| Crystal | Case | Theory | Remark | Thermochemical threshold energy at 0 K [eV] |
|---|---|---|---|---|
| formation of the IrCl2⁺/Br⁻ ion pair in electron collisions with free IrCl2Br molecules | - | r2SCAN-D4//ωB97X-D3(BJ) | not checked against measurements | 8.68 |
| gas-phase dissociative electron attachment e⁻ + THF → C4H7O⁻ (SMILES [CH]1CCCO1) + H | parent molecule: tetrahydrofuran | B2GP-PLYP-D3(BJ)//ωB97X-D3(BJ) | not checked against measurements | 4.09 |
| gas-phase reaction e + As(SiH3) → As⁺ + SiH3 + 2e | - | CCSD(T)//ωB97X-D3(BJ) | not checked against measurements; an atom's spin-orbit lowering may be too small | 12.10 |
| the gas-phase dissociative electron attachment e⁻ + Al(iBu) → Al⁻ + iBu | - | CCSD(T)//ωB97X-D3(BJ) | not checked against measurements | 2.38 |
| NbFCl2⁻ formation by electron attachment to gas-phase NbF2Cl2 with loss of a neutral fluorine atom | - | ωB97M-V//ωB97X-D3(BJ) | not checked against measurements | 3.80 |
| Si⁺ production in the gas phase through e⁻ + SiBr → Si⁺ + Br + 2e⁻ | - | B2GP-PLYP-D3(BJ)//ωB97X-D3(BJ) | not checked against measurements | 11.70 |
| gas-phase ion-pair formation e⁻ + YCl2(SMe) → YCl2⁺ + SMe⁻ + e⁻ | - | CCSD(T)//ωB97X-D3(BJ) | not checked against measurements | 8.61 |
| the gas-phase dissociative electron attachment e⁻ + VO(OH)2 → V(OH)2 + O⁻ | - | PBE0-D3(BJ)//ωB97X-D3(BJ) | not checked against measurements | 4.36 |
| the gas-phase ion-pair formation e⁻ + GeCl3(NHMe) → GeCl2(NHMe)⁺ + Cl⁻ + e⁻ | - | B2GP-PLYP-D3(BJ)//ωB97X-D3(BJ) | not checked against measurements | 7.73 |
| gas-phase reaction e + Cu(NH3) → Cu⁺ + NH3 + 2e | - | B2GP-PLYP-D3(BJ)//ωB97X-D3(BJ) | not checked against measurements | 8.35 |
| gas-phase dissociative ionization e⁻ + n-C3F7 → C2F5⁺ + CF2 + 2 e⁻ | parent molecule: heptafluoropropyl radical | r2SCAN-D4//ωB97X-D3(BJ) | not checked against measurements | 11.73 |
| gas-phase dissociative ionization e⁻ + BCl2(StBu) → BCl2 + StBu⁺ (rearranged) + 2 e⁻ | - | B2GP-PLYP-D3(BJ)//ωB97X-D3(BJ) | not checked against measurements | 10.72 |
| the gas-phase ion-pair formation e⁻ + Mo(O)HCl → MoOCl⁺ + H⁻ + e⁻ | - | r2SCAN-D4//ωB97X-D3(BJ) | not checked against measurements | 10.57 |
| MoOCl2(AsH3)⁺ + O + 2e⁻ channel in electron ionization of gaseous MoO2Cl2(AsH3) | - | PBE0-D3(BJ)//ωB97X-D3(BJ) | not checked against measurements | 12.79 |
| gas-phase dissociative ionization e⁻ + Rh(CO)(CNMe) → Rh(CNMe)⁺ + CO + 2 e⁻ | CNMe: methyl isocyanide | PBE0-D3(BJ)//ωB97X-D3(BJ) | not checked against measurements | 8.43 |
| ZnBr⁺ + Cl + 2e⁻ channel in electron ionization of gaseous ZnClBr | - | PBE0-D3(BJ)//ωB97X-D3(BJ) | not checked against measurements | 13.01 |